1. InGaZnO$_4$ in the amorphous state, O atom (bonded to 3 In; 3.42 Å from the defect) at an O vacancy holding one H (charge +1; as H on metal; the missing O was bonded to 3 In and 1 Zn; nearest metals Zn at 1.8 Å, In at 2.1 Å, In at 2.4 Å, In at 2.5 Å and Ga at 3.6 Å): HSE06 on r2SCAN geometries (remark: such values missed their lab check; a learned potential made the glass) NQCC C_Q for ¹⁷O 5.05 MHz